Computed values

crystal & case & method & remark & result \\
\hline
interstitial B near the interface of amorphous Al2O3 on amorphous InGaZn4O7 & 1.2 Å into the amorphous InGaZn4O7 from interface 1, bonded to 3 O at charge +3, bonded to 3 O at charge +1, Fermi level at the VBM of amorphous InGaZn4O7, against α-rhombohedral B & r2SCAN & one site in one model; not converged with the cell's size; its depth differs with its charge; not checked against measurements & defect formation energy in charge state +3 -6.16 eV; defect formation energy in charge state +2 -2.40 eV \\
the reactant complex of the gas-phase abstraction Ir(Me-amd)(CO)2 + O → Ir(CH3NC(CH3)NCH2)(CO)2 + OH & triplet; Me-amd: N,N'-dimethylacetamidinate & PBE0-D3(BJ)//ωB97X-D3(BJ) & not checked against measurements & H_rel (298 K, separated reactants as zero) -113.5 kJ/mol \\
cubic diamond (C) & substitutional B dopant complexed with a substitutional Si dopant, charge 0, spin 1/2, about C3v symmetry, nucleus: Si with 3 C at 1.73 Å and 1 B at 1.83 Å, part of the defect, 1.83 Å from the atom with the most spin & PBEsol on HSE06 geometries & - & Voronoi atomic spin population ρ 0.159 electrons \\
polar α-In2Se3-type monolayer Al2Se3 covered with a monolayer of GaSe & 1×1-on-1×1 heterostructure, misfit strain in the polar layer, its tetrahedral side in contact, its dipole directed toward GaSe & rev-vdW-DF2 & not checked against measurements & vacuum-aligned VBM (upper-side vacuum) -5.021 eV; E_CBM − E_vac (top side) -4.120 eV \\
amorphous Si2N2O with 1.7 NH2, 3.4 OH and 3.4 NH per nm² & reaction NH2* + H2S → SH* + NH3 (surface group's replacement), in-plane supercell area of 1.18 nm² & RPBE//r2SCAN+rVV10 & not checked against measurements; one patch of a glass that a learned potential made & adsorption energy E_ads of the reactant (negative = exothermic) -0.01 eV \\
reaction Sc(CH3C(O)CHC(CH2)O)* → Sc* + CH3C(O)CHC(CH2)O* on Sc/Si-terminated ScSi(010) (axes c < a < b) & - & harmonic transition-state theory on RPBE//rev-vdW-DF2 & the saddle has no imaginary mode on a rigid slab & base-10 logarithm of the forward reaction rate constant in s⁻¹ at 200 °C -2.9; base-10 logarithm of the forward reaction rate constant in s⁻¹ at 300 °C 0.0; base-10 logarithm of the forward reaction rate constant in s⁻¹ at 400 °C 2.0; log10 of the backward rate constant in site⁻¹ s⁻¹ at 300 °C and unit coverages 9.0 \\
a single Ge adatom on Mo(211) & - & PBEsol & not checked against measurements & adatom adsorption energy, E_ads = E(slab+atom) − E(slab) − E(atom) -5.890 eV \\
cyclo[CCHCHCHCHCH] adsorbed on Ru/Si-terminated CsCl-type RuSi(110) precovered with 14.4 Si per nm² & in-plane cell area 0.97 nm² & rev-vdW-DF2 & the surface itself rearranges & shortest interfacial C–Si bond, adsorbate C to surface Si 1.88 Å; longest C–C bond in the adsorbed species 1.41 Å \\